a-InGaZnO4 (cooling rate 270 K/ps), O atom (bonded to 1 In and 3 Zn at 1.96 to 2.22 Å), melt-quench model no. 6, without defects; HSE06 on r2SCAN geometries (remark: such values missed their lab check; a learned potential made the glass; the sign means little, as η is near 1); ¹⁷O QCC (C_Q) -3.64 MHz